Calculated properties

According to HSE, the Li interstitial in diamond-cubic germanium (Fd-3m) (expt. lattice, q = +1, Td) has a mean distance from Li to 4 Ge neighbours (for the defect's Li, 64-site cell, one k-point) of 2.532 Å.